Calculated properties

| Crystal | Space group | Functional | Bulk modulus B [GPa] |
|---|---|---|---|
| KLaI4 | P4/mmm, No. 123 | r2SCAN | 20 |